Computed values

Al2GaTe3 (space group C2/m, no. 12)
functional: r2SCAN+rVV10
incompressibility: 22 GPa

AsCHf2 (space group P6_3/mmc, no. 194)
functional: DFT-PBEsol
magnetization M: 0.00 Bohr magnetons per atom

(112) Al16As31BiGa16 surface (space group Fmm2, no. 42)
functional: DFT (r2SCAN)
E_surf: 0.77 J m⁻²

In2La3 (space group Immm, no. 71)
functional: DFT (r2SCAN)
formation energy from the elements: -0.55 eV per atom